With vdW-DF-C09, we obtain for TiMo2NbS8 (P3m1) (remark: doubtful: it includes the strain energy of another functional's geometry) an E_form of -1.25 eV/atom.
Calculations on WMoS2Se2 (Pm) with LDA (remark: doubtful: it includes the strain energy of another functional's geometry) yield an E_form of -0.85 eV/atom.
Calculations on Cd2TeS (Cm) with r²SCAN yield an E_form of -0.66 eV/atom.
With r2SCAN+SOC, we obtain for a sheet of Sn2PNCl2 an E_form of -0.29 eV/atom.